formula  space group  system  functional  density of states within about 0.4 eV of the Fermi level [states/eV per atom]
PdSrSb  I41md, No. 109  neutral Sb vacancy, supercell of 30 atoms  PBEsol  0.470